Calculated properties

Compound, Space group, System, Method, Result
Cd2SnGeP4, I-4, -, r2SCAN+rVV10, density 4.73 g/cm³; energy above competing phases 4 meV/atom; cohesive energy 3.20 eV/atom
NdCdAsO, P4/nmm, -, r2SCAN, density 7.16 g/cm³; energy above competing phases -36 meV/atom
Mg3SeS2, P-3m1, -, r2SCAN+rVV10, density 3.26 g/cm³; energy above competing phases 12 meV/atom; cohesive energy 3.99 eV/atom
Gd3Ir7B2, R-3m, -, r2SCAN, density 16.06 g/cm³; energy above competing phases 31 meV/atom; cohesive energy 6.96 eV/atom; states at Fermi level 0.81 per eV per atom
ThTc2Al10, Cmcm, -, r2SCAN, density 5.34 g/cm³; energy above competing phases -22 meV/atom; cohesive energy 4.64 eV/atom; states at Fermi level 0.44 per eV per atom
Ca3MgFe2(CO3)6, P-1, -, r2SCAN+U, density 3.14 g/cm³; energy above competing phases 1 meV/atom
YAu2Zn3, P6/mmm, -, r2SCAN, density 10.51 g/cm³; energy above competing phases -22 meV/atom; cohesive energy 3.10 eV/atom; states at Fermi level 0.41 per eV per atom
Hf4PdAg, P4/mmm, -, r2SCAN, density 12.93 g/cm³; energy above competing phases 2 meV/atom; cohesive energy 5.71 eV/atom; states at Fermi level 0.60 per eV per atom
ZrSnTe4, Cmc21, -, vdW-DF3-opt2, density 6.36 g/cm³; energy above competing phases 40 meV/atom
Tb2Co3Ge5, Ibam, non-spin-polarized, r2SCAN, density 8.89 g/cm³; states at Fermi level 0.611 per eV per atom
Na2ZrSe3, C2/m, -, r2SCAN, density 4.32 g/cm³; energy above competing phases -84 meV/atom; cohesive energy 4.12 eV/atom
LiCuGa2S4, I-4, -, r2SCAN, density 3.67 g/cm³; energy above competing phases 4 meV/atom; cohesive energy 3.82 eV/atom
ordered CdSe0.5S0.5, R3m, -, r2SCAN, density 5.15 g/cm³; energy above competing phases 9 meV/atom; cohesive energy 2.68 eV/atom
Bi3Te4, R-3m, -, vdW-DF-cx, density 8.03 g/cm³; energy above competing phases 47 meV/atom; states at Fermi level 0.47 per eV per atom
Cu2CdSiSe4, P-42m, -, r2SCAN, density 5.38 g/cm³; energy above competing phases 40 meV/atom; cohesive energy 3.39 eV/atom
SrLaZnRuO6, F-43m, -, r2SCAN, density 6.62 g/cm³; energy above competing phases 48 meV/atom; cohesive energy 5.40 eV/atom
ordered Ga0.25Al1.75O3, R-3, -, r2SCAN+rVV10, density 4.35 g/cm³; energy above competing phases 7 meV/atom; cohesive energy 6.38 eV/atom
Pd2Au7, P-31m, -, r2SCAN, density 17.37 g/cm³; energy above competing phases 21 meV/atom; cohesive energy 3.64 eV/atom; states at Fermi level 0.31 per eV per atom
SrGeN, R-3m, -, r2SCAN+rVV10, density 4.67 g/cm³; energy above competing phases 132 meV/atom; cohesive energy 4.26 eV/atom; states at Fermi level 0.09 per eV per atom
NaAg2GaF6, P21/c, -, r2SCAN, density 5.43 g/cm³; energy above competing phases -11 meV/atom; cohesive energy 3.77 eV/atom
Th4B2C4O, C2/m, -, r2SCAN, density 10.12 g/cm³; energy above competing phases -12 meV/atom; cohesive energy 7.34 eV/atom; states at Fermi level 0.23 per eV per atom
ScAl2CON, P3m1, -, rev-vdW-DF2, density 3.37 g/cm³; energy above competing phases 182 meV/atom
pyrite-type GeN2, -, -, r2SCAN, density 6.49 g/cm³; energy above competing phases 315 meV/atom; cohesive energy 4.27 eV/atom
Sn2As2Te5, Cm, -, r2SCAN+rVV10, density 6.39 g/cm³; energy above competing phases 31 meV/atom; cohesive energy 2.94 eV/atom